First-principles data

formula & space group & case & theory & substitution energy [eV] \\
\hline
AlIn$_3$P$_4$ & I$\bar{4}$2m & zinc substitutional on indium ($\mathrm{Zn_{In}}$) (site 1 of 2), on 1 of 12 sublattice sites & r2SCAN meta-GGA & 0.92 \\